Simulation summary

Compound; Space group; Case; Method; Result
Al2 O1 Sc6; Fm-3m; -; DFT (PBEsol); average volume per atom 18.6 Å^3/atom
ordered SnS1.5Te0.5; P3m1; +3% axial strain in the [1-100] direction; LDA (VWN); electronic density of states near the Fermi level (within about 0.2 eV) 0.263 states/eV per atom
copper monosulfide; P6_3/mmc; -; hybrid DFT (HSE06); calculated band gap 0.00 eV
Co2 Ir1; Fd-3m; -; PBEsol+DMFT; "maximum long-time d-shell magnetic moment in the paramagnetic phase 0.593 Bohr magnetons; largest instantaneous d-shell moment m_inst 1.579 Bohr magnetons; ratio of the quasiparticle effective mass to the band mass 1.708"